Computed values

DFT-r2SCAN predicts that the (11-20) surface of Sc12C5S7 (space group P-31m) has a surface energy per unit area of 1.21 J/m2. r2SCAN+rVV10 gives a (010)-oriented surface of Fe2RuTe3Se3 (space group Pmn2_1) (no spin) a surface energy per unit area of 1.45 J/m2. DFT-r2SCAN predicts that a (110)-oriented surface of Bi3NbO7 (space group P-1) has a surface energy per unit area of 0.40 J/m2. DFT-r2SCAN predicts that a (110)-oriented surface of Mo3Si4 (space group I4/mmm) has a surface energy per unit area of 2.18 J/m2. r2SCAN+rVV10 gives a (102)-oriented surface of KAlO2 (potassium metaaluminate) (space group Pbca) a surface energy per unit area of 1.34 J/m2. r2SCAN+rVV10 predicts that a (20-1)-oriented surface of Sr4Ge3N2 (space group P2_1/m) has a surface energy per unit area of 0.92 J/m2. r2SCAN+D4 gives the (0001) surface of Bi2CdS4 (space group R-3m) a surface energy per unit area of 0.12 J/m2. DFT-r2SCAN gives a (411)-oriented surface of Th3P4-type Th3As4 (remark: may be polar) a surface energy per unit area of 1.26 J/m2. DFT-r2SCAN gives a (001)-oriented surface of ordered Ga0.5Al0.5Sb (space group P-4m2) a surface energy per unit area of 0.72 J/m2. r2SCAN+U gives the (110) surface of K2ZnV2O7 (space group C2/c) a surface energy per unit area of 0.43 J/m2. DFT-r2SCAN predicts that the (10-3) surface of Ra2TiO4 (space group P21/c) has a surface energy per unit area of 0.67 J/m2. DFT-r2SCAN gives the (0001) surface of BaCaCd2Sn2P4 (space group R3m) a surface energy per unit area of 0.23 J/m2. DFT-r2SCAN predicts that a (20-21)-oriented surface of ordered Ge0.75Si0.25O2 (space group P3_221) has a surface energy per unit area of 1.43 J/m2. DFT-r2SCAN gives a (201)-oriented surface of BePt4S5 (space group P4_2/m) (remark: may be polar) a surface energy per unit area of 0.94 J/m2. r2SCAN+rVV10 predicts that a (01-11)-oriented surface of Sn2As (space group P-3m1) has a surface energy per unit area of 0.49 J/m2. DFT-r2SCAN gives a (11-20)-oriented surface of GdFeNi4 (space group P6/mmm) a surface energy per unit area of 1.96 J/m2. DFT-r2SCAN predicts that a (001)-oriented surface of Cu2HgSiSe4 (space group I-42m) (remark: may be polar) has a surface energy per unit area of 1.00 J/m2. r2SCAN+rVV10 predicts that a (133)-oriented surface of La2Ac4O6Te3 (space group Fmmm) has a surface energy per unit area of 0.82 J/m2. DFT-r2SCAN predicts that a (10-3)-oriented surface of MnFe3Ga (space group P2_1/m) has a surface energy per unit area of 1.90 J/m2. DFT-r2SCAN predicts that the (110) surface of LuWB4 (space group Pbam) has a surface energy per unit area of 2.82 J/m2. DFT-r2SCAN predicts that a (010)-oriented surface of TlBaLaSi3O9 (space group P-1) has a surface energy per unit area of 0.30 J/m2. r2SCAN+rVV10 gives a (103)-oriented surface of Ag2BeGeTe4 (space group I-4) a surface energy per unit area of 0.51 J/m2. DFT-r2SCAN gives the (130) surface of TiMo2C2 (space group Cmcm) a surface energy per unit area of 2.08 J/m2. DFT-r2SCAN gives a (11-24)-oriented surface of ThCoSi (space group P6_3/mmc) a surface energy per unit area of 1.50 J/m2.